Computed values

| formula | symmetry | system | method | remark | result |
|---|---|---|---|---|---|
| 4H-SiC | P63mc | vacancy on C's site, 4H polytype, quasi-cubic (k) C site, charge +2, no free-carrier scattering, 1e20 defects/cm³ | PBEsol (partly with r2SCAN force constants) + T-matrix and Boltzmann transport | the same calculation in r2SCAN missed its lab check on dopants that give free carriers; the defect's scattering is probably a little low; from a small supercell, whose images affect the defect strongly; a lower structure may have been missed; this charge state may not be the stable one | lattice thermal conductivity perpendicular to the c axis at 300 K 177 W/(m·K); c-axis lattice thermal conductivity κ_L at 300 K 159 W/(m·K) |
| cubic InAs | No. 216 | Te incorporated on the As sublattice (Te_As), charge +1, no free-carrier scattering, 1e20 defects/cm³ | PBEsol (partly with r2SCAN force constants) + T-matrix and Boltzmann transport | the same calculation in r2SCAN missed its lab check on dopants that give free carriers; the defect's scattering is probably a little low; the host's gap nearly or wholly closes in this functional | lattice thermal conductivity at 300 K with defect scattering from force-constant changes only 17.0 W/(m·K) |
| zinc-blende BP | - | N incorporated on the P sublattice (N_P), neutral | PBEsol (partly with r2SCAN force constants) + T-matrix and Boltzmann transport | the same calculation in r2SCAN missed its lab check | κ_L at 300 K with 1 × 10¹⁷ defects/cm³ 495 W/(m·K); κ_L at 300 K with 1 × 10¹⁸ defects/cm³ 493 W/(m·K); lattice thermal conductivity κ_l (300 K, 1e19 defects/cm³) 475 W/(m·K); phononic thermal conductivity at 300 K with 1 × 10²⁰ defects per cubic centimeter 371 W/(m·K); phonon heat conductivity for 1 × 10²¹ defects per cubic centimeter at 300 K 186 W/(m·K) |
| Si-I | - | F at a substitutional site (F_Si), charge +1, F relaxed off the site, no free-carrier scattering, 1e20 defects/cm³ | PBEsol (partly with r2SCAN force constants) + T-matrix and Boltzmann transport | the same calculation in r2SCAN missed its lab check on dopants that give free carriers; from a small supercell, whose images affect the defect strongly; rough, as an atom is too loosely held to be harmonic | lattice thermal conductivity at 300 K with a boundary scattering length of 20 nm 10.4 W/(m·K); lattice thermal conductivity at 300 K with a boundary scattering length of 100 nm 16.3 W/(m·K); lattice thermal conductivity at 300 K with a boundary scattering length of 1000 nm 20.6 W/(m·K) |
| MgO | Fm-3m | Sn on Mg's site, charge +2, no free-carrier scattering | r2SCAN + T-matrix and Boltzmann transport | this method missed its lab check on dopants that give free carriers; the defect's scattering is probably a little low | κ_L at 300 K with 1 × 10¹⁷ defects/cm³ 53.7 W/(m·K); κ_L at 300 K with 1 × 10¹⁸ defects/cm³ 53.5 W/(m·K); lattice thermal conductivity κ_l (300 K, 1e19 defects/cm³) 51.1 W/(m·K); phononic thermal conductivity at 300 K with 1 × 10²⁰ defects per cubic centimeter 38.6 W/(m·K); phonon heat conductivity for 1 × 10²¹ defects per cubic centimeter at 300 K 16.9 W/(m·K) |
| w-AlN | - | Zn incorporated on the Al sublattice (Zn_Al), charge -1, no free-carrier scattering, averaged over directions | PBEsol (partly with r2SCAN force constants) + T-matrix and Boltzmann transport | the same calculation in r2SCAN missed its lab check on dopants that give free carriers; the defect's scattering is probably a little low | κ_L at 300 K with 1 × 10¹⁷ defects/cm³ 312 W/(m·K); κ_L at 300 K with 1 × 10¹⁸ defects/cm³ 305 W/(m·K); lattice thermal conductivity κ_l (300 K, 1e19 defects/cm³) 262 W/(m·K); phononic thermal conductivity at 300 K with 1 × 10²⁰ defects per cubic centimeter 151 W/(m·K); phonon heat conductivity for 1 × 10²¹ defects per cubic centimeter at 300 K 55.8 W/(m·K) |
| C | Fd-3m | Ga on C's site, charge -1, no free-carrier scattering, 1e20 defects/cm³ | PBEsol (partly with r2SCAN force constants) + T-matrix and Boltzmann transport | the same calculation in r2SCAN missed its lab check on dopants that give free carriers | LTC at 300 K with the defect modelled solely by its mass difference ΔM 619 W/(m·K); lattice thermal conductivity at 300 K with defect scattering from force-constant changes only 1100 W/(m·K) |
| wurtzite InN | P63mc | F on N's site, charge +2, no free-carrier scattering, averaged over directions | r2SCAN + T-matrix and Boltzmann transport | this method missed its lab check on dopants that give free carriers; the defect's scattering is probably a little low | κ_L at 300 K with 1 × 10¹⁷ defects/cm³ 118 W/(m·K); κ_L at 300 K with 1 × 10¹⁸ defects/cm³ 115 W/(m·K); lattice thermal conductivity κ_l (300 K, 1e19 defects/cm³) 99.1 W/(m·K); phononic thermal conductivity at 300 K with 1 × 10²⁰ defects per cubic centimeter 54.8 W/(m·K); phonon heat conductivity for 1 × 10²¹ defects per cubic centimeter at 300 K 21.9 W/(m·K) |
| wurtzite GaN | - | Cd incorporated on the Ga sublattice (Cd_Ga), charge -1, no free-carrier scattering, 1e20 defects/cm³, averaged over directions | r2SCAN + T-matrix and Boltzmann transport | this method missed its lab check on dopants that give free carriers; the defect's scattering is probably a little low | lattice thermal conductivity at 300 K with a boundary scattering length of 20 nm 16.9 W/(m·K); lattice thermal conductivity at 300 K with a boundary scattering length of 100 nm 37.4 W/(m·K); lattice thermal conductivity at 300 K with a boundary scattering length of 1000 nm 69.2 W/(m·K) |
| zinc-blende GaAs | - | Li incorporated on the Ga sublattice (Li_Ga), charge -2, no free-carrier scattering, 1e20 defects/cm³ | r2SCAN + T-matrix and Boltzmann transport | this method missed its lab check on dopants that give free carriers; the defect's scattering is probably a little low; the change in the bonds probably reaches beyond the atoms calculated | lattice thermal conductivity at 300 K with defect scattering from force-constant changes only 23.8 W/(m·K) |
| tetragonal GeO2 | - | As incorporated on the Ge sublattice (As_Ge), charge +1, no free-carrier scattering, 1e20 defects/cm³ | PBEsol (partly with r2SCAN force constants) + T-matrix and Boltzmann transport | the same calculation in r2SCAN missed its lab check on dopants that give free carriers; the defect's scattering is probably a little low; the change in the bonds probably reaches beyond the atoms calculated | lattice thermal conductivity perpendicular to the c axis at 300 K 35.8 W/(m·K); c-axis lattice thermal conductivity κ_L at 300 K 58.5 W/(m·K) |
| monoclinic Ga2O3 | - | Sb incorporated on the Ga sublattice (Sb_Ga), octahedral Ga site, neutral, 1e20 defects/cm³, averaged over directions | HSE06 (partly with r2SCAN force constants) + T-matrix and Boltzmann transport | the same calculation in r2SCAN missed its lab check | LTC at 300 K with the defect modelled solely by its mass difference ΔM 15.5 W/(m·K); lattice thermal conductivity at 300 K with defect scattering from force-constant changes only 13.2 W/(m·K) |